{"formula": "non-crystalline In-Ga oxide of metal composition In:Ga = 2:1", "case": "O atom (neighbours Ga at 1.97 Å (which has 5 O), In at 2.09 Å (6 O), In at 2.10 Å (5 O); 3.15 Å from the defect) at an O vacancy (charge +1; the missing O was bonded to 3 In; nearest metals In at 1.9 Å, In at 2.1 Å, In at 2.3 Å, In at 3.4 Å and In at 3.4 Å)", "xc": "r2SCAN", "remark": "not checked against measurements; a learned potential made the glass; this form is never the stable one in HSE06", "isotropic ¹⁷O hyperfine coupling [MHz]": -53.8, "principal ¹⁷O hyperfine value (smallest in size) [MHz]": -40.7, "principal ¹⁷O hyperfine value (middle in size) [MHz]": -41.1, "principal ¹⁷O hyperfine value (largest in size) [MHz]": -79.5}
{"formula": "non-crystalline Ga-Zn oxide of metal composition Ga:Zn = 5:1", "case": "O atom (neighbours Ga at 1.83 Å (which has 3 O), Ga at 1.89 Å (5 O), Zn at 1.92 Å (4 O); 3.25 Å from the defect) at an O vacancy holding one H (charge 0; as H on metal; the missing O was bonded to 3 Ga; nearest metals Ga at 1.6 Å, Ga at 1.8 Å, Ga at 2.0 Å, Ga at 3.5 Å and Ga at 3.5 Å)", "xc": "r2SCAN", "remark": "not checked against measurements; a learned potential made the glass; the structure isn't a minimum in HSE06; this form is never the stable one in HSE06", "isotropic ¹⁷O hyperfine coupling [MHz]": -18.5, "principal ¹⁷O hyperfine value (smallest in size) [MHz]": -7.8, "principal ¹⁷O hyperfine value (middle in size) [MHz]": -8.1, "principal ¹⁷O hyperfine value (largest in size) [MHz]": -39.5}
{"formula": "non-crystalline Ga-Zn oxide of metal composition Ga:Zn = 1:5", "case": "O atom (neighbours Zn at 1.96 Å (which has 4 O), Zn at 1.97 Å (4 O), Zn at 2.03 Å (3 O), Zn at 2.07 Å (4 O); 5.45 Å from the defect) at an O vacancy holding one H (charge 0; as H on metal; the missing O was bonded to 1 Ga and 2 Zn; nearest metals Ga at 1.6 Å, Zn at 2.1 Å, Zn at 2.9 Å, Zn at 3.1 Å and Zn at 3.5 Å)", "xc": "LAK on r2SCAN geometries", "remark": "not checked against measurements; a learned potential made the glass; this form is never the stable one in HSE06", "isotropic ¹⁷O hyperfine coupling [MHz]": -51.2, "principal ¹⁷O hyperfine value (smallest in size) [MHz]": -42.6, "principal ¹⁷O hyperfine value (middle in size) [MHz]": -42.7, "principal ¹⁷O hyperfine value (largest in size) [MHz]": -68.3}
{"formula": "amorphous In-Ga-Zn-O (In:Ga:Zn = 1:2:1)", "case": "O atom (neighbours Ga at 1.91 Å (which has 4 O), Ga at 1.94 Å (4 O), In at 2.27 Å (6 O), In at 2.32 Å (5 O); 3.5 Å from the defect) at an O vacancy (charge +1; the missing O was bonded to 1 In, 1 Ga and 1 Zn; nearest metals Ga at 1.9 Å, Zn at 2.0 Å, In at 2.6 Å, In at 3.1 Å and Ga at 3.4 Å)", "xc": "r2SCAN", "remark": "not checked against measurements; a learned potential made the glass; this form is never the stable one in HSE06", "isotropic ¹⁷O hyperfine coupling [MHz]": -78.0, "principal ¹⁷O hyperfine value (smallest in size) [MHz]": -68.0, "principal ¹⁷O hyperfine value (middle in size) [MHz]": -68.0, "principal ¹⁷O hyperfine value (largest in size) [MHz]": -98.0}
{"formula": "amorphous In-Ga-Zn-O (In:Ga:Zn = 5:1:3)", "case": "O atom (neighbours Ga at 1.85 Å (which has 5 O), In at 2.12 Å (5 O), In at 2.12 Å (4 O); 3.27 Å from the defect) at an O vacancy (charge +1; the missing O was bonded to 3 In and 1 Zn; nearest metals In at 1.9 Å, In at 2.1 Å, In at 2.7 Å, Zn at 2.7 Å and In at 3.6 Å)", "xc": "LAK on r2SCAN geometries", "remark": "not checked against measurements; a learned potential made the glass; it may ionize in a larger cell; this form is never the stable one in HSE06", "isotropic ¹⁷O hyperfine coupling [MHz]": -39.2, "principal ¹⁷O hyperfine value (smallest in size) [MHz]": -29.2, "principal ¹⁷O hyperfine value (middle in size) [MHz]": -29.4, "principal ¹⁷O hyperfine value (largest in size) [MHz]": -58.8}
{"formula": "non-crystalline Ga-Zn oxide of metal composition Ga:Zn = 1:1", "case": "O atom (neighbours Ga at 1.79 Å (which has 3 O), Zn at 1.94 Å (5 O), Zn at 1.97 Å (4 O); 2.89 Å from the defect) at an O vacancy (charge +1; the missing O was bonded to 3 Ga; nearest metals Ga at 1.6 Å, Ga at 1.9 Å, Ga at 2.7 Å, Zn at 3.2 Å and Zn at 3.2 Å)", "xc": "r2SCAN", "remark": "not checked against measurements; a learned potential made the glass; this form is never the stable one in HSE06", "isotropic ¹⁷O hyperfine coupling [MHz]": -20.9, "principal ¹⁷O hyperfine value (smallest in size) [MHz]": -3.3, "principal ¹⁷O hyperfine value (middle in size) [MHz]": -3.6, "principal ¹⁷O hyperfine value (largest in size) [MHz]": -55.9}
{"formula": "amorphous In-Ga-Zn-O (In:Ga:Zn = 3:1:1)", "case": "O atom (neighbours In at 2.05 Å (which has 5 O), In at 2.11 Å (4 O), In at 2.13 Å (5 O); 3.69 Å from the defect) at an O vacancy holding one H (charge 0; as H on metal; the missing O was bonded to 3 In; nearest metals In at 1.9 Å, In at 2.1 Å, In at 2.5 Å, Zn at 2.6 Å and In at 3.6 Å)", "xc": "LAK on r2SCAN geometries", "remark": "not checked against measurements; a learned potential made the glass; this form is never the stable one in HSE06", "isotropic ¹⁷O hyperfine coupling [MHz]": -27.6, "principal ¹⁷O hyperfine value (smallest in size) [MHz]": -18.5, "principal ¹⁷O hyperfine value (middle in size) [MHz]": -18.6, "principal ¹⁷O hyperfine value (largest in size) [MHz]": -45.8}
{"formula": "amorphous In-Zn oxide (In:Zn = 1:1)", "case": "O atom (neighbours Zn at 1.97 Å (which has 4 O), In at 2.05 Å (5 O), In at 2.11 Å (6 O); 2.39 Å from the defect) at interstitial H (charge 0; as H on metal; nearest metals Zn at 1.8 Å, Zn at 1.8 Å, In at 2.9 Å, In at 3.0 Å and Zn at 3.2 Å)", "xc": "HSE06 on r2SCAN geometries", "remark": "a learned potential made the glass; the structure isn't a minimum in HSE06; this form is never the stable one in HSE06", "isotropic ¹⁷O hyperfine coupling [MHz]": -23.0, "principal ¹⁷O hyperfine value (smallest in size) [MHz]": 2.8, "principal ¹⁷O hyperfine value (middle in size) [MHz]": 3.4, "principal ¹⁷O hyperfine value (largest in size) [MHz]": -75.2}
{"formula": "amorphous InGaZnO4", "case": "O atom (neighbours Zn at 2.02 Å (which has 4 O), In at 2.10 Å (5 O), In at 2.14 Å (4 O), In at 2.21 Å (5 O); 2.66 Å from the defect) at an O vacancy (charge +1; the missing O was bonded to 3 In; nearest metals In at 1.9 Å, In at 2.0 Å, In at 2.2 Å, Zn at 3.1 Å and In at 3.2 Å)", "xc": "r2SCAN", "remark": "not checked against measurements; a learned potential made the glass; it may ionize in a larger cell; this form is never the stable one in HSE06", "isotropic ¹⁷O hyperfine coupling [MHz]": -82.0, "principal ¹⁷O hyperfine value (smallest in size) [MHz]": -68.0, "principal ¹⁷O hyperfine value (middle in size) [MHz]": -69.0, "principal ¹⁷O hyperfine value (largest in size) [MHz]": -110}
{"formula": "amorphous In-Ga-Zn-O (In:Ga:Zn = 1:1:2)", "case": "O atom (neighbours Zn at 1.94 Å (which has 3 O), Zn at 1.99 Å (3 O), In at 2.25 Å (6 O), In at 2.26 Å (5 O); 2.8 Å from the defect) at an O vacancy (charge +1; the missing O was bonded to 1 In, 1 Ga and 2 Zn; nearest metals Zn at 1.7 Å, Zn at 2.0 Å, In at 2.3 Å, Ga at 2.9 Å and Ga at 3.7 Å)", "xc": "HSE06 on r2SCAN geometries", "remark": "not checked against measurements; a learned potential made the glass; this form is never the stable one in HSE06", "isotropic ¹⁷O hyperfine coupling [MHz]": -55.4, "principal ¹⁷O hyperfine value (smallest in size) [MHz]": -44.3, "principal ¹⁷O hyperfine value (middle in size) [MHz]": -44.6, "principal ¹⁷O hyperfine value (largest in size) [MHz]": -77.4}
{"formula": "non-crystalline In-Zn oxide of metal composition In:Zn = 1:3", "case": "O atom (neighbours Zn at 1.91 Å (which has 4 O), Zn at 1.95 Å (4 O), Zn at 1.96 Å (5 O), Zn at 2.02 Å (4 O); H at 2.14 Å; 2.14 Å from the defect) at interstitial H (charge 0; as H on metal; nearest metals Zn at 1.7 Å, Zn at 2.0 Å, Zn at 2.2 Å, Zn at 2.7 Å and Zn at 2.8 Å)", "xc": "HSE06 on r2SCAN geometries", "remark": "a learned potential made the glass; the structure isn't a minimum in HSE06; this form is never the stable one in HSE06", "isotropic ¹⁷O hyperfine coupling [MHz]": -47.7, "principal ¹⁷O hyperfine value (smallest in size) [MHz]": -33.0, "principal ¹⁷O hyperfine value (middle in size) [MHz]": -33.2, "principal ¹⁷O hyperfine value (largest in size) [MHz]": -77.0}
{"formula": "amorphous In-Ga-Zn-O (In:Ga:Zn = 2:1:2)", "case": "O atom (neighbours Ga at 1.84 Å (which has 3 O), In at 2.12 Å (4 O), In at 2.23 Å (6 O); 3.05 Å from the defect) at an O vacancy (charge +1; the missing O was bonded to 2 In, 1 Ga and 1 Zn; nearest metals Ga at 1.8 Å, Zn at 1.9 Å, In at 2.7 Å, In at 2.7 Å and Zn at 3.3 Å)", "xc": "LAK on r2SCAN geometries", "remark": "not checked against measurements; a learned potential made the glass; this form is never the stable one in HSE06", "isotropic ¹⁷O hyperfine coupling [MHz]": -41.7, "principal ¹⁷O hyperfine value (smallest in size) [MHz]": -30.1, "principal ¹⁷O hyperfine value (middle in size) [MHz]": -30.8, "principal ¹⁷O hyperfine value (largest in size) [MHz]": -64.4}